Q: What does PET-OMat-S (machine-learned potential) give for tetragonal MoWO6 in P4/mmm, #123 (at p = 9 GPa) (remark: without LO-TO splitting)?
A: The top optical phonon is 1036 cm⁻¹.